Within SevenNet-l3i5 (machine-learned potential), LiInO [#123] (-2.25% biaxial strain in the (001) plane) is found to have a strain energy of 8.519 meV atom⁻¹ and an average in-plane normal stress (+ tensile, − compressive) of -4.694 GPa.

ZrTi3O8 [C222] (+3% biaxial strain in the (010) plane) was studied in rigid-ion Morse (force field), where its strain energy equals 20.85 meV atom⁻¹ and its average in-plane normal stress (+ tensile, − compressive) equals 8.928 GPa.